Calculated properties

BeCo2Ge [P-6m2, hexagonal] / r2SCAN / incompressibility 163 GPa